Calculated properties

Within WC, the (100) surface of ZrIn2Al (I4/mmm) (10.3 Å film) (remark: doubtful: it includes the strain energy of another functional's geometry) is found to have a specific surface energy of 1.45 J/m2.

Ni<sub>2</sub>Pt<sub>2</sub>CoMn (P2/m) was studied in GGA-PBEsol (remark: without LO-TO splitting), where its top zone-centre optical mode equals 284 cm-1.

Within r2SCAN meta-GGA, a neutral missing nitrogen atom (site 4 of 8) in CrMo<sub>2</sub>HfN<sub>4</sub> (Pm) (32 atoms per supercell) is found to have an avg. 1NN radial relaxation around the defect (+ outward, − inward) of 0.074 Å and a displacement d<sub>max</sub> of the most displaced host atom of 0.267 Å.

The (100) facet of RhFeBaAs<sub>2</sub> (I-4m2) (film thickness 6.0 Å) was studied in HSE12 (remark: doubtful: it includes the strain energy of another functional's geometry), where its specific surface energy equals 0.12 J/m2.

Within GGA-PBEsol, Zn substituting for Ga (site 1 of 3) in La2InGa4Al3 (P-4m2) (1 in 12) (remark: doubtful: it relaxed to a cell whose proportions differ from the given one's by over 8%) is found to have an electronic density of states near the Fermi level (within about 0.4 eV) of 0.452 states/eV per atom.

Within WC, Bi substituting for Sn in BeCu2SnSe4 (I-4) (1 in 4) (remark: doubtful: it includes the strain energy of another functional's geometry) is found to have a substitution energy E<sub>sub</sub> of 0.97 eV.

Within r2SCAN meta-GGA, Rb2MnCu2Te4 (C2/m) is found to have an average volume per atom of 30.6 Å3/atom.

Within vdW-DF3-opt1, the (001) facet of BiInAg (Immm) (film thickness 17.6 Å) is found to have a calculated E<sub>gap</sub> of 0.00 eV.

Within GGA-PBEsol, ReZnF<sub>6</sub> (R-3) (remark: without LO-TO splitting) is found to have a top zone-centre optical mode of 645 cm-1.

Within HSE06 hybrid DFT, substitutional cobalt on the silicon site (next to 4 Si) in SiSn (I-4) (1 out of 15) is found to have a calculated highest occupied to lowest unoccupied eigenvalue gap of 0.000 eV, a net magnetic moment of the simulation cell (spin only) of 1 μ_B and a maximum site-projected spin moment of 1.554 μ_B.

Within r2SCAN meta-GGA, Ca substituting for Y (15-fold site) in Y5AgZn2 (Fmmm) (1 in 20) is found to have an electronic density of states near the Fermi level (within about 0.4 eV) of 1.030 states/eV per atom.

Substitutional selenium on the nitrogen site (site 1 of 6) in TiZr<sub>4</sub>HfN<sub>6</sub> (P3m1) (1 out of 18) was studied in HSE06 hybrid DFT, where its electronic density of states near the Fermi level (within about 0.4 eV) equals 0.276 states/eV per atom.

Within r2SCAN meta-GGA, Pt<sub>2</sub>Pd<sub>2</sub>CoFe<sub>5</sub> (Pmm2) is found to have an average volume per atom of 13.4 Å3/atom.

Within r²SCAN+D4, an atomically thin sheet of dibismuth tritelluride (Bi<sub>2</sub>Te<sub>3</sub>) (R3m) (layer number N = 1) (remark: doubtful) is found to have an orientationally averaged effective hole mass (harmonic average) of 0.505 m_e.

Substitutional silicon on the oxygen site in cubic antiperovskite Ca<sub>3</sub>GeO (1 out of 8) was studied in GGA-PBEsol (remark: doubtful: the moment doesn't fit the electron count, so bands are partly filled on this k-mesh), where its net magnetic moment of the simulation cell (spin only) equals 0.994 μ_B and its maximum site-projected spin moment equals 0.225 μ_B.

Within HSE06 hybrid DFT, Pb substituting for Sn in Cu2HgSnTe4 (I-42m) (1 in 4) is found to have a calculated highest occupied to lowest unoccupied eigenvalue gap of 0.000 eV.